Simulation summary

compound	symmetry	system	method	result	experiment
ordered Mg0.5Cd0.5As2	F222, No. 22	-	r2SCAN	hydrogenic acceptor ionization energy E_A 21.8 meV; effective Bohr radius of a hydrogenic acceptor 22.8 Å; donor level depth E_C − E_D (hydrogenic model) 12.5 meV; hydrogenic donor radius 40.3 Å; static permittivity ε_s in the screened Coulomb potential of a point charge 14.2	-
aluminum vanadium oxide (Al2V4O13)	C2/m, No. 12	-	r2SCAN	shear modulus 60 GPa; elastic modulus 152 GPa	-
hexagonal InGaO3	-	-	LDA	magnetic moment 0.00 μB/atom	-
Ti2Nb4N3Cl6	C2/m, No. 12	scheme: MBD-FI, parts: layers	HSE06+TS (on r²SCAN+D4's structures)	exfoliation energy from HSE06 with the Tkatchenko–Scheffler correction 32.0 meV/Å^2	-
Ga4Sb2O9 (010)	Pbam, No. 55	-	r2SCAN	ionisation energy 6.38 eV	-
lanthanum palladium hydride (LaPdH3)	Pm-3m, No. 221	-	r2SCAN	cell volume per atom 11.3 Å^3/atom	-
cesium lanthanum tin telluride (CsLa3SnTe3)	P2/m, No. 10	-	HSE06	calculated band gap E_g 0.00 eV	-
ZrO2	Pnma	-	r2SCAN	bulk modulus 83 GPa	ZrO2 (ZrO2 type, 7-coordinated, P21/c): bulk modulus 210 GPa